DFT results

With PBE0-D3(BJ) on r2SCAN+rVV10 geometries, we obtain for the reaction P=O + H2 → P(H)-OH of one molecule with one P=O bond in Si28B6P4O75 glass (a borophosphosilicate with Si, B and P in the atomic proportions 14:3:2) (at one 1.46 Å bond picked for a low transition state, with the attacked P bonded to O at 1.46, O at 1.55, O at 1.57 and O at 1.57 Å, and the double bond's O to 1 P) (remark: not checked against measurements; the glass is a bond-switching model) an energy of the molecule beside the bond before it reacts (relative to the free gas and the empty glass) of 0.19 eV. With PBEsol ΔSCF on r2SCAN geometries, we obtain for a Hf atom (bonded to 5 O at 2.01 to 2.43 Å and 2 N at 2.12 to 2.50 Å; bonded to the added N; 2.6 Å into the amorphous HfO2 from the electrode's outer plane) at interstitial N (2.2 Å into the amorphous HfO2 from the electrode's outer plane) in a stack of TiN(001)–amorphous HfO2–TiN(001) junction (remark: atoms' shifts narrowly missed their lab check; one small model of the interface; the stack has a lower, rebuilt form; includes a wider rearrangement of the stack; the oxide's binding energies are probably too high) a difference of the Hf 4f binding energy from that of gaseous HfF4 (the solid's counted from the Fermi level, and the gas's from the vacuum level) of -8.81 eV.